DFT results

With the Bethe-Salpeter equation for an X-ray absorption spectrum (on r2SCAN's bands), we obtain for CF₇N [Cm] a cross-section at the first peak of the N K edge by the Bethe-Salpeter equation of 24.14 Mb.
Calculations on H₃NO₄ [Pna2₁] with the Bethe-Salpeter equation for an X-ray absorption spectrum (on r2SCAN's bands) yield a cross-section at the first peak of the N K edge by the Bethe-Salpeter equation of 7.32 Mb.